Within LAK on r2SCAN geometries, an O atom (bonded to 3 In; 3.19 Å from the defect) at interstitial H (charge -1; as H on metal; nearest metals Zn at 1.7 Å, In at 2.0 Å, Ga at 3.0 Å, In at 3.3 Å and Zn at 3.4 Å) in amorphous In-Ga-Zn oxide (In:Ga:Zn = 3:2:1) (remark: such values missed their lab check; a learned potential made the glass; usually not the lowest form at this charge; includes a lasting rearrangement of the glass) is found to have a ¹⁷O C_Q of 5.37 MHz.
An O atom (bonded to 2 In, 1 Ga and 1 Zn at 1.98 to 2.27 Å) in amorphous 2:1:2 indium-gallium-zinc oxide (quenched structure 7, no defects) was studied in LAK on r2SCAN geometries (remark: such values missed their lab check; a learned potential made the glass), where its ¹⁷O C_Q equals -2.09 MHz.